DFT results

According to DFT (r2SCAN), Mo substituting for Si at the coincidence interface of Si-terminated CoSi2(111) with β-Si3N4(0001) (one solute atom per 0.49 nm², matched at 4:1 surface cells, rotated by 0°, Si3N4 strained by -1.2% and -1.2%) (remark: not checked against measurements; an idealized interface, with no sites tried inside the Si3N4; depends on the coverage, as the cell is narrow) has a segregation energy from a substitutional site in bulk CoSi2 (negative if bound) (most stable site) of -0.15 eV. According to RPBE, Mn substituting on the Co sublattice at the symmetric Σ9 (221)[1-10] tilt grain boundary in C1 (fluorite) CoSi2 (one solute atom per 1.27 nm²) (remark: not checked against measurements; a lower, rearranged form isn't counted) has a segregation energy from a substitutional site in bulk CoSi2 (negative if bound) (most stable site) of -0.55 eV. According to r2SCAN+rVV10, Mg substituting for Si at the coincidence interface of Si-terminated CoSi2(111) with two sheets of graphene (one solute atom per 1.10 nm², matched at 3:7 surface cells, rotated by 10.9°, graphene strained by 0.1% and 0.1%) (remark: not checked against measurements; an idealized interface, with no sites tried inside the graphene) has a segregation energy from a substitutional site in bulk CoSi2 (negative if bound) (most stable site) of -1.33 eV. At the DFT (r2SCAN) level, Cl substituting for Si at the coincidence interface of Si-terminated CoSi2(111) with N-terminated wurtzite AlN(000-1) (substituting on the most compressed Si site, one solute atom per 1.10 nm², matched at 9:13 surface cells, rotated by 13.9°, AlN strained by 0.7% and 0.7%) (remark: not checked against measurements; an idealized interface, with no sites tried inside the AlN; may not be fully relaxed) shows a segregation energy from a substitutional site in bulk CoSi2 (negative if bound) of -0.08 eV.